Simulation summary

r2SCAN shifted to the HSE06 gap run on InGeIrO6 (P-31c) finished: static refractive index n(0) = 4.18, optical permittivity ε_opt = 18.8, refractive index at a wavelength of 589 nm = 0.46, long-wavelength refractive-index anisotropy = 2.490, 589 nm birefringence = 0.917, direct absorption onset at α = 1 μm⁻¹ = 1.08 eV